First-principles data

r2SCAN gives a defect pair of an Al-for-Si substitution and a N-for-O substitution in hafnon (hafnium orthosilicate) (remark: the host may rearrange around Al_Si–N_O(+2)) a binding energy (positive if they attract) (Al_Si(0) + N_O(+2) → Al_Si–N_O(+2)) of 2.82 eV.

r2SCAN predicts that a defect pair of a substitutional C dopant and a substitutional Sb dopant in Si (silicon) has a binding energy (positive if they attract) (C_Si(0) + Sb_Si(+1) → C_Si–Sb_Si(+1)) of -0.08 eV.

PBE0 predicts that a defect pair of a La-for-Hf substitution and a F interstitial defect in monoclinic hafnia (remark: the host may rearrange around La_Hf–F_i(0); the host may rearrange around F_i(0); F_i can rearrange into a lower defect) has a binding energy (positive if they attract) (La_Hf(0) + F_i(0) → La_Hf–F_i(0)) of 2.40 eV.

r2SCAN predicts that a defect pair of a Si-for-Zr substitution and an O vacancy in monoclinic zirconium dioxide (remark: some electrons of Si_Zr(-2) may be the host's own) has a binding energy (positive if they attract) (Si_Zr(-2) + v_O(0) → Si_Zr–v_O(-2)) of 0.92 eV.

HSE06 gives a defect pair of a S-for-As substitution and a Se-for-As substitution in GaAs (gallium(III) arsenide) (remark: the host may rearrange around S_As–Se_As(0)) a binding energy (positive if they attract) (Fermi level at the conduction band's bottom) of 0.06 eV and a binding energy (positive if they attract) (between neutral defects) of 0.06 eV.

HSE06 predicts that a vacancy of Mg next to a vacancy of O in MgO (Fm-3m) has a binding energy (positive if they attract) (v_Mg(-1) + v_O(+2) → v_Mg–v_O(+1)) of 2.00 eV, a binding energy (positive if they attract) (v_Mg(-2) + v_O(+2) → v_Mg–v_O(0)) of 2.60 eV, a binding energy (positive if they attract) (v_Mg(-2) + v_O(+1) → v_Mg–v_O(-1)) of 1.35 eV and a binding energy (positive if they attract) (v_Mg(-2) + v_O(0) → v_Mg–v_O(-2)) of 0.12 eV.

HSE06 predicts that a defect pair of a Hf-for-Al substitution and a Zr-for-Al substitution in AlN (aluminum nitride) has a binding energy (positive if they attract) (Fermi level at the valence band's top) of -0.55 eV, a binding energy (positive if they attract) (Fermi level at mid-gap) of -0.55 eV, a binding energy (positive if they attract) (Fermi level at the conduction band's bottom) of 1.42 eV and a binding energy (positive if they attract) (between neutral defects) of 1.25 eV.

HSE06 gives a defect pair of a F-for-O substitution and an O vacancy in theta-aluminum oxide a binding energy (positive if they attract) (Fermi level at the valence band's top) of -0.73 eV, a binding energy (positive if they attract) (Fermi level at mid-gap) of 0.21 eV, a binding energy (positive if they attract) (Fermi level at the conduction band's bottom) of 0.68 eV and a binding energy (positive if they attract) (between neutral defects) of 0.83 eV.

r2SCAN gives a defect pair of an Ag-for-Zn substitution and a N-for-O substitution in ZnO (zinc(II) oxide) (remark: the host may rearrange around N_O(+3)) a binding energy (positive if they attract) (Ag_Zn(0) + N_O(+3) → Ag_Zn–N_O(+3)) of 1.65 eV.

HSE06 predicts that Zn on Ga's site next to a vacancy of O in beta-Ga2O3 (C2/m) has a binding energy (positive if they attract) (Zn_Ga(-1) + v_O(+2) → Zn_Ga–v_O(+1)) of 1.31 eV and a binding energy (positive if they attract) (Zn_Ga(-1) + v_O(0) → Zn_Ga–v_O(-1)) of 0.51 eV.

r2SCAN predicts that a defect pair of a B-for-Si substitution and a C-for-N substitution in orthorhombic Si2N2O (disilicon dinitride oxide) (Cmc2_1, no. 36) (remark: B_Si–C_N can rearrange into a lower defect) has a binding energy (positive if they attract) (B_Si(0) + C_N(0) → B_Si–C_N(0)) of 0.58 eV, a binding energy (positive if they attract) (B_Si(-1) + C_N(0) → B_Si–C_N(-1)) of 0.31 eV and a binding energy (positive if they attract) (B_Si(-1) + C_N(-1) → B_Si–C_N(-2)) of -1.08 eV.

HSE06 gives a defect pair of a S-for-N substitution and a Zn-for-Ga substitution in GaN (gallium(III) nitride) a binding energy (positive if they attract) (Fermi level at the valence band's top) of 0.50 eV, a binding energy (positive if they attract) (Fermi level at mid-gap) of 0.84 eV, a binding energy (positive if they attract) (Fermi level at the conduction band's bottom) of 0.84 eV and a binding energy (positive if they attract) (between neutral defects) of 3.70 eV.

PBE0 predicts that a defect pair of an Al-for-Hf substitution and an Al-for-Hf substitution in monoclinic ordered Hf0.5Zr0.5O2 (Pc, no. 7) (ordered mixed crystal) (remark: the host may rearrange around Al_Hf–Al_Hf(0)) has a binding energy (positive if they attract) (Al_Hf(0) + Al_Hf(0) → Al_Hf–Al_Hf(0)) of 1.45 eV.

r2SCAN gives a defect pair of a Li-for-Zn substitution and an In vacancy in monoclinic InGaZnO4 (IGZO) (P2/m, no. 10) (ordered mixed crystal) (remark: the host may rearrange around Li_Zn–v_In(-1); Li_Zn–v_In can rearrange into a lower defect; the host may rearrange around v_In(0)) a binding energy (positive if they attract) (Li_Zn(-1) + v_In(0) → Li_Zn–v_In(-1)) of 0.50 eV.

r2SCAN gives a defect pair of a Zr-for-Y substitution and an O vacancy in C-type yttria a binding energy (positive if they attract) (Zr_Y(+1) + v_O(+2) → Zr_Y–v_O(+3)) of -0.47 eV, a binding energy (positive if they attract) (Zr_Y(+1) + v_O(+1) → Zr_Y–v_O(+2)) of -0.28 eV, a binding energy (positive if they attract) (Zr_Y(+1) + v_O(0) → Zr_Y–v_O(+1)) of 0.18 eV, a binding energy (positive if they attract) (Zr_Y(0) + v_O(0) → Zr_Y–v_O(0)) of 0.37 eV, a binding energy (positive if they attract) (Zr_Y(-1) + v_O(0) → Zr_Y–v_O(-1)) of 0.41 eV and a binding energy (positive if they attract) (Zr_Y(-1) + v_O(-1) → Zr_Y–v_O(-2)) of 0.18 eV.

HSE06 gives a defect pair of an Ag-for-Zn substitution and a Na-for-Zn substitution in zincblende zinc sulphide (F-43m, no. 216) a binding energy (positive if they attract) (Ag_Zn(+1) + Na_Zn(-1) → Ag_Zn–Na_Zn(0)) of 0.96 eV, a binding energy (positive if they attract) (Ag_Zn(0) + Na_Zn(-1) → Ag_Zn–Na_Zn(-1)) of 0.18 eV and a binding energy (positive if they attract) (Ag_Zn(-1) + Na_Zn(-1) → Ag_Zn–Na_Zn(-2)) of -0.49 eV.

r2SCAN gives N on O's site next to Zn on Sn's site in rutile SnO2 (P42/mnm) (remark: N_O(+4) may not be converged; the host may rearrange around N_O(+4)) a binding energy (positive if they attract) (N_O(+4) + Zn_Sn(-1) → N_O–Zn_Sn(+3)) of 5.88 eV.

HSE06 predicts that Y on Ge's site next to a vacancy of O in alpha-quartz GeO2 (P3121) (remark: Y_Ge can rearrange into a lower defect) has a binding energy (positive if they attract) (Y_Ge(-1) + v_O(+2) → Y_Ge–v_O(+1)) of 2.68 eV.

HSE06 gives a defect pair of a W-for-Mo substitution and a S vacancy in molybdenite (molybdenum disulphide) (P6_3/mmc, no. 194) a binding energy (positive if they attract) (Fermi level at the valence band's top) of -0.03 eV, a binding energy (positive if they attract) (Fermi level at mid-gap) of -0.03 eV, a binding energy (positive if they attract) (Fermi level at the conduction band's bottom) of -0.09 eV and a binding energy (positive if they attract) (between neutral defects) of -0.03 eV.

PBE0 predicts that C on O's site next to Zn on In's site in bixbyite In2O3 (Ia-3) (remark: the host may rearrange around C_O(+4)) has a binding energy (positive if they attract) (C_O(+4) + Zn_In(-1) → C_O–Zn_In(+3)) of 2.66 eV.

HSE06 predicts that a defect pair of a Hf-for-Si substitution and a Li interstitial defect in low quartz (silicon dioxide) (remark: the host may rearrange around Hf_Si–Li_i(-1); the host may rearrange around Li_i(-1)) has a binding energy (positive if they attract) (Fermi level at the conduction band's bottom) of 1.19 eV.

HSE06 predicts that a defect pair of an Al-for-Ti substitution and a F-for-O substitution in anatase titania (I4_1/amd, no. 141) has a binding energy (positive if they attract) (Al_Ti(0) + F_O(+1) → Al_Ti–F_O(+1)) of 0.13 eV and a binding energy (positive if they attract) (Al_Ti(-1) + F_O(+1) → Al_Ti–F_O(0)) of 0.24 eV.